the reaction Rh(CH2CHCHCH2)(Cp)* → Rh(CH2CHCCH2)(Cp)* + H* on Rh(211) precovered with 1.7 (Cp) per nm², 1.78 nm² cell | harmonic transition-state theory on RPBE//rev-vdW-DF2 (remark: the layer rearranges into a higher form than its reference, and a lower one may exist; the search may have missed a lower arrangement of the layer; may be too fast, as any rise to the separated fragments isn't counted; the reactant is unbound in this method, so this means little) | log₁₀ of the forward rate constant k<sub>f</sub> (s⁻¹) at 200 °C 3.0 | log₁₀ of the forward rate constant k<sub>f</sub> (s⁻¹) at 300 °C 4.7 | log₁₀ of the forward rate constant k<sub>f</sub> (s⁻¹) at 400 °C 5.8
reaction MoCp(CO)2(NO)* + O* → Mo(CO)2(NO)* + cyclo[CH(O)CHCHCHCH]* on Mo(321) precovered with 10.8 O per nm², 1.67 nm² surface supercell | harmonic transition-state theory on RPBE//rev-vdW-DF2 (remark: the surface itself rearranges; the layer rearranges into a higher form than its reference, and a lower one may exist; only an estimate, as no saddle converged; may be too fast, as any rise to the separated fragments isn't counted) | log₁₀(k<sub>1</sub>/s⁻¹), forward step, per site with θ = 1 for each adsorbed reactant, T = 200 °C -40.9 | log₁₀(k<sub>1</sub>/s⁻¹), forward step, per site with θ = 1 for each adsorbed reactant, T = 300 °C -31.3 | log₁₀(k<sub>1</sub>/s⁻¹), forward step, per site with θ = 1 for each adsorbed reactant, T = 400 °C -24.6
reaction Cu(hfac)(vtms)* → Cu(CF3C(O)CC(CF3)O)(vtms)* + H* on Al-terminated θ-CuAl2(001) precovered with 15.9 Al per nm², 1.83 nm² cell, hfac: hexafluoroacetylacetonate, vtms: vinyltrimethylsilane, SiC5H12 | harmonic transition-state theory on r2SCAN+rVV10//rev-vdW-DF2 (remark: the same calculation in rev-vdW-DF2 missed its lab check on clean surfaces' barriers; the surface itself rearranges; a bond is so stretched that an adsorbate may be little more than its pieces; an adsorbed state may be short-lived; it may split as it lands; the barrier may be far too high, as the path may not begin at the reactant's lowest pose; may be too fast, as any rise to the separated fragments isn't counted) | log₁₀ of the forward rate constant k<sub>f</sub> (s⁻¹) at 200 °C -11.6 | log₁₀ of the forward rate constant k<sub>f</sub> (s⁻¹) at 300 °C -7.2 | log₁₀ of the forward rate constant k<sub>f</sub> (s⁻¹) at 400 °C -4.0
Si<sub>2</sub>H<sub>6</sub>* → SiH<sub>3</sub>SiH<sub>2</sub>* + H* on Ru(10-15) precovered with 5.9 Si/nm², 1.35 nm² surface supercell | harmonic transition-state theory on optB88-vdW//rev-vdW-DF2 (remark: the same calculation in rev-vdW-DF2 missed its lab check on clean surfaces' barriers; an adsorbate has partly split; an adsorbed state may be short-lived; it may split as it lands) | log₁₀ of the forward rate constant k<sub>f</sub> (s⁻¹) at 200 °C 13.0 | log₁₀ of the forward rate constant k<sub>f</sub> (s⁻¹) at 300 °C 13.1 | log₁₀ of the forward rate constant k<sub>f</sub> (s⁻¹) at 400 °C 13.1
SiH<sub>2</sub>Cl<sub>2</sub>* → SiHCl<sub>2</sub>* + H* on Br-precovered, Si-terminated TaSi<sub>2</sub>(10-12) (7.9 Br/nm²), 1.53 nm² surface supercell | harmonic transition-state theory on r2SCAN+rVV10//rev-vdW-DF2 (remark: the same calculation in rev-vdW-DF2 missed its lab check on clean surfaces' barriers; the surface itself rearranges; an adsorbed state may be short-lived; it may split as it lands; the layer has a lower arrangement that the search missed; the layer rearranges into a higher form than its reference, and a lower one may exist; may include a further rebuilding of the surface; the barrier may be far too high, as the top wasn't joined to the reactant; no saddle, as the path falls straight to the products) | log₁₀ of the forward rate constant k<sub>f</sub> (s⁻¹) at 200 °C -6.1 | log₁₀ of the forward rate constant k<sub>f</sub> (s⁻¹) at 300 °C -3.3 | log₁₀ of the forward rate constant k<sub>f</sub> (s⁻¹) at 400 °C -1.2
Si<sub>3</sub>H<sub>8</sub>* dissociation to SiH<sub>3</sub>SiH<sub>2</sub>SiH<sub>2</sub>* + H* on the (111) face of Si-terminated CoSi<sub>2</sub> carrying 1.3 ⁱPr-amd per nm², 1.49 nm² cell, iPr-amd: N,N'-diisopropylacetamidinate | harmonic transition-state theory on optB88-vdW//rev-vdW-DF2 (remark: the same calculation in rev-vdW-DF2 missed its lab check on clean surfaces' barriers) | log₁₀ of the forward rate constant k<sub>f</sub> (s⁻¹) at 200 °C 5.0 | log₁₀ of the forward rate constant k<sub>f</sub> (s⁻¹) at 300 °C 6.2 | log₁₀ of the forward rate constant k<sub>f</sub> (s⁻¹) at 400 °C 7.0 | common logarithm of the rate constant of the back reaction in s⁻¹ per site, at 300 °C and unit coverages 1.5 | log10 of the probability of reaction per impinging gas molecule at 300 °C, provided the layer does not block it -5.8
SiH<sub>2</sub>Cl<sub>2</sub>* → SiHCl<sub>2</sub>* + H* on Cl-precovered, Si-terminated Mo<sub>3</sub>Si(110) (8.9 Cl/nm²), 1.35 nm² surface supercell | harmonic transition-state theory on optB88-vdW//rev-vdW-DF2 (remark: the same calculation in rev-vdW-DF2 missed its lab check on clean surfaces' barriers; it may split as it lands; the barrier may be too low, as DFT didn't follow the whole path) | log₁₀ of the forward rate constant k<sub>f</sub> (s⁻¹) at 200 °C -10.8 | log₁₀ of the forward rate constant k<sub>f</sub> (s⁻¹) at 300 °C -7.0 | log₁₀ of the forward rate constant k<sub>f</sub> (s⁻¹) at 400 °C -4.4
SiCl<sub>2</sub>-elimination step cyclo[C(CH<sub>2</sub>CH<sub>3</sub>)(SiCl<sub>2</sub>)CHCHCHCH]* → (EtCp)* + SiCl<sub>2</sub>* on a Ni/Si-terminated NiSi(010) slab (cell axes ordered b < a < c) | harmonic transition-state theory on rev-vdW-DF2 (remark: this method missed its lab check on barriers) | log₁₀ of the forward rate constant k<sub>f</sub> (s⁻¹) at 200 °C 1.2 | log₁₀ of the forward rate constant k<sub>f</sub> (s⁻¹) at 300 °C 3.3 | log₁₀ of the forward rate constant k<sub>f</sub> (s⁻¹) at 400 °C 4.7 | common logarithm of the rate constant of the back reaction in s⁻¹ per site, at 300 °C and unit coverages 0.5
the reaction HCO* → CH* + O* on Si-terminated Mo5Si3(110) | harmonic transition-state theory on RPBE//rev-vdW-DF2 | log₁₀ of the forward rate constant k<sub>f</sub> (s⁻¹) at 200 °C 6.1 | log₁₀ of the forward rate constant k<sub>f</sub> (s⁻¹) at 300 °C 7.3 | log₁₀ of the forward rate constant k<sub>f</sub> (s⁻¹) at 400 °C 8.2 | common logarithm of the rate constant of the back reaction in s⁻¹ per site, at 300 °C and unit coverages -5.1
reaction Ru(Me-amd)2(CO)2* → Ru(Me-amd)2(CO)* + CO* on Al-terminated RuAl(100) precovered with 2.5 CH3 per nm², 1.61 nm² cell, Me-amd: N,N'-dimethylacetamidinate | harmonic transition-state theory on RPBE//rev-vdW-DF2 (remark: the barrier may be far too high, as the path may not begin at the reactant's lowest pose; the saddle has no imaginary mode on a rigid slab; DFT didn't follow the whole path; may be too fast, as any rise to the separated fragments isn't counted) | log₁₀ of the forward rate constant k<sub>f</sub> (s⁻¹) at 200 °C -3.4 | log₁₀ of the forward rate constant k<sub>f</sub> (s⁻¹) at 300 °C -0.6 | log₁₀ of the forward rate constant k<sub>f</sub> (s⁻¹) at 400 °C 1.3
the reaction Al(C2H5)F* → AlF* + C2H5* on Al-terminated NiAl(100) | harmonic transition-state theory on RPBE//rev-vdW-DF2 | log₁₀ of the forward rate constant k<sub>f</sub> (s⁻¹) at 200 °C 6.1 | log₁₀ of the forward rate constant k<sub>f</sub> (s⁻¹) at 300 °C 7.2 | log₁₀ of the forward rate constant k<sub>f</sub> (s⁻¹) at 400 °C 8.0 | common logarithm of the rate constant of the back reaction in s⁻¹ per site, at 300 °C and unit coverages 3.7
reaction TiCpCl3* + H* → TiCl3* + CpH* on Si/Ti-terminated C54-TiSi2(131) (axes a < b < c) | harmonic transition-state theory on optB88-vdW//rev-vdW-DF2 (remark: the same calculation in rev-vdW-DF2 missed its lab check on barriers; the saddle is only one stage's, and another may be higher; DFT didn't follow the whole path) | log₁₀(k<sub>1</sub>/s⁻¹), forward step, per site with θ = 1 for each adsorbed reactant, T = 200 °C -4.6 | log₁₀(k<sub>1</sub>/s⁻¹), forward step, per site with θ = 1 for each adsorbed reactant, T = 300 °C -1.6 | log₁₀(k<sub>1</sub>/s⁻¹), forward step, per site with θ = 1 for each adsorbed reactant, T = 400 °C 0.5 | common logarithm of the rate constant of the back reaction in s⁻¹ per site, at 300 °C and unit coverages -7.2